Computed values

Task: estimate the HSE06 result for AuCoS2 [R-3m].
Answer: calculated bandgap 1.30 eV

Task: estimate the HSE06 result for hexagonal FrLaS$_{2}$ [P6$_{3}$/mmc, #194] (in the FrLuS$_{2}$ lattice).
Answer: calculated bandgap 2.95 eV

Task: estimate the LDA result for cubic ScWF$_{6}$ [Fm$\bar{3}$m, #225].
Answer: calculated bandgap 0.00 eV

Q: What does PBEsol give for InAlN2 [P3m1] (at 6 GPa)?
A: The calculated bandgap is 1.02 eV.
In the lab, Al0.5In0.5N (alloy, wurtzite, P63mc) shows an optical gap of 2.56 eV (film, sputtered on sapphire, degenerate n-type 10^20-10^21 cm-3, Burstein-Moss shifted).

Q: What does HISS give for orthorhombic Pb$_{3}$ZnSn$_{2}$Te$_{6}$ [Amm2, #38] (in the Pb$_{3}$CdSn$_{2}$Te$_{6}$ lattice) (remark: doubtful)?
A: The calculated bandgap is 0.50 eV.

Q: What does HSE06 give for rhombohedral La$_{2}$LuAlO$_{6}$ [R$\bar{3}$, #148]?
A: The calculated bandgap is 6.17 eV.

Task: estimate the PBEsol result for rhombohedral CdAl$_{4}$As$_{4}$S [R3m, #160] (biaxial ε$_{∥}$ = +1.5%, (0001) plane).
Answer: calculated bandgap 1.40 eV

Q: What does r2SCANh give for half-Heusler NbRuSb [F$\bar{4}$3m, #216]?
A: The calculated bandgap is 1.06 eV.

Q: What does WC give for Mo3W2Ru [P4/mmm]?
A: The calculated bandgap is 0.00 eV.

Task: estimate the LDA result for tetragonal K$_{2}$TlTaSe$_{4}$ [I$\bar{4}$2m, #121].
Answer: calculated bandgap 2.01 eV

Q: What does PBEsol give for trigonal Zn$_{4}$S$_{3}$Te [P3m1, #156]?
A: The calculated bandgap is 0.22 eV.

Task: estimate the WC result for tetragonal Mg$_{2}$ZnO$_{3}$ [I4/mmm, #139] (+0.8% strain applied along the [001] axis).
Answer: calculated bandgap 2.34 eV